Calculated properties

## monoclinic hafnium dioxide, Ti–vacancy defect pair (Ti$_\text{Hf}$–Va$_\text{O}$), charge -2, spin 1, on the O site with 4 Hf at a mean 2.20 Å, about C1 symmetry, nucleus: Hf with 7 O at 2.04 to 2.27 Å, 3.37 Å from the atom with the most spin
PBEsol on HSE06 geometries results
remark: hardly checked against measurements for such a metal; the isotropic part lacks core polarization
isotropic ¹⁷⁷Hf hyperfine coupling a: 5.11 MHz
axial ¹⁷⁷Hf hyperfine coupling b (A∥ = a + 2b): -0.34 MHz